crystal & symmetry & case & functional & electron mobility from full matrix elements [cm²/(V s)] \\
\hline
NaLiTe & P4/nmm & carriers: electrons & full matrix elements in PBEsol, on HSE06's bands & 49 \\
tetragonal BeNH (beryllium imide) & P4/nmm, no. 129 & carriers: electrons & full matrix elements in PBEsol, on HSE06's bands & 490 \\
hexagonal NaTaSe$_2$ (sodium tantalum selenide) & P6$_3$/mmc, no. 194 & carriers: electrons & full matrix elements in PBEsol, on HSE06's bands & 160 \\
PbI2 & P63/mmc & carriers: electrons & full matrix elements in PBEsol, on HSE06's bands & 14 \\